Computed values

According to GGA-PBEsol, monoclinic HfTi2SiO8 in Pm (ε_[010] = +1.5%, uniaxial) has a mean electron effective mass of 1.14 electron masses.

At the r²SCAN level, CsO3Br in R3m (remark: without LO-TO splitting) shows a highest zone-center phonon frequency of 796 cm⁻¹.

At the GGA-PBEsol level, CdMgS2 in P3m1 shows a volume of 23.7 Å³ per atom.

According to r²SCAN, tetragonal strontium zirconium rhodium oxide Sr3ZrRhO7 in I4mm has a net magnetic moment of 0.10 μB per atom.